compound & space group & case & method & remark & result \\
\hline
ZnFeInO4 & P21/m & - & r2SCAN+U & - & formation energy -1.78 eV/atom \\
Mg2HgO3 & P-3m1 & - & r2SCAN+rVV10 & - & magnetic moment 0.00 μB/atom \\
Ba$_{2}$NiPdNH & #47 & - & r2SCAN meta-GGA & - & volume 19.3 Å³/atom \\
hohmannite (Fe$_{2}$O(SO$_{4}$)$_{2}$·8H$_{2}$O) & #2 & - & r2SCAN+U+rVV10 & - & shear modulus 16 GPa; Young's modulus 41 GPa \\
HfTi$_{3}$O$_{5}$ & #6 & - & r2SCAN+U & - & formation energy -2.91 eV/atom \\
AgFe$_{5}$O$_{8}$ & #212 & - & r2SCAN+U & - & formation energy -1.49 eV/atom \\
Ba$_{3}$Mn$_{4}$Zn$_{4}$As$_{4}$Te$_{5}$ & #119 & - & r2SCAN+rVV10 & - & magnetic moment 0.00 μB/atom \\
Cu5InTe4 & P1 & - & r2SCAN+rVV10 & - & formation energy -0.14 eV/atom \\
AuRuF7 & P21/m & - & r2SCAN+rVV10 & the magnetic order is undecided & magnetic moment 0.00 μB/atom \\
Rb$_{2}$Li$_{5}$TlCo$_{6}$W$_{4}$O$_{22}$ & #143 & - & r2SCAN+U & - & density 5.06 g/cm³ \\
CsMgF3 & Pm-3m & (211) surface, another cut & r2SCAN meta-GGA & may be polar & surface energy 1.27 J/m2 \\
Mg$_{2}$B$_{5}$ & #175 & - & r2SCAN meta-GGA & - & density 2.57 g/cm³; cohesive energy 5.05 eV/atom; states at Fermi level 0.179 per eV per atom \\
Cu$_{5}$GaO$_{3}$S & #7 & - & r2SCAN+rVV10 & - & magnetic moment 0.00 μB/atom \\
PdSi$_{6}$ & #12 & - & r2SCAN meta-GGA & - & volume 18.8 Å³/atom \\
La$_{5}$Ru$_{2}$Bi & #140 & - & r2SCAN+DMFT at 600 K with a fixed double counting, paramagnetic & - & paramagnet's gap by DMFT 0.0 eV; mass enhancement by DMFT 1.02; electronic heat capacity coefficient γ by DMFT, per formula unit 15.0 mJ/(mol K²); largest instantaneous local moment along one axis by DMFT 1.46 μB; paramagnet's largest lasting local moment along one axis by DMFT 0.00 μB \\
MnAlSi$_{2}$ & #36 & - & r2SCAN meta-GGA & - & formation energy -0.05 eV/atom \\
Cr$_{3}$MnAl$_{2}$ & #99 & double counting: fixed, bands: r2scan, kelvin: 600 & r2SCAN+DMFT at 600 K with a fixed double counting, paramagnetic & - & paramagnet's gap by DMFT 0.0 eV; mass enhancement by DMFT 1.30; electronic heat capacity coefficient γ by DMFT, per formula unit 10.0 mJ/(mol K²); paramagnet's largest lasting local moment along one axis by DMFT 0.20 μB; largest instantaneous local moment along one axis by DMFT 1.94 μB \\
Ni$_{3}$SiO$_{5}$ & #148 & - & r2SCAN+U & - & shear modulus 51 GPa; Young's modulus 133 GPa \\
Al$_{2}$(CO$_{3}$)$_{2}$(O$_{2}$) & #55 & - & r2SCAN+rVV10 & - & theoretical band gap 3.99 eV \\
orthorhombic calcium tin oxide & - & - & r2SCAN meta-GGA & - & formation energy -2.50 eV/atom \\
Lu$_{2}$In$_{3}$P$_{5}$ & #36 & - & r2SCAN+rVV10 & - & theoretical band gap 0.22 eV \\
Cu$_{2}$WS$_{7}$ & #8 & (111) surface & r2SCAN+D4 & may be polar & surface energy 0.51 J/m2 \\
V$_{7}$O$_{13}$ & #2 & - & r2SCAN meta-GGA & - & bulk modulus 204 GPa \\
Cu$_{2}$NiCl$_{6}$ & #12 & (10-1) surface & r2SCAN+U & - & surface energy 0.13 J/m2 \\